First-principles data

HSE06 predicts that SrMgBiH (P4/nmm) has a calculated least direct gap of 1.44 eV, a density of 5.54 g/cm³ and an energy above competing phases of -9 meV/atom.
HSE06 gives CuBO2 (#122) a calculated least direct gap of 3.09 eV, a density of 5.50 g/cm³ and an energy above competing phases of 218 meV/atom.